Calculated properties

W2MoTe6, sheet; MACE-MPA-0+D3(BJ) (machine-learned potential); formation energy from the elements 0.0 eV/atom
Sc8AlYN10 (Cmmm, #65); PET-OMat-S (machine-learned potential); formation energy from the elements -1.8 eV/atom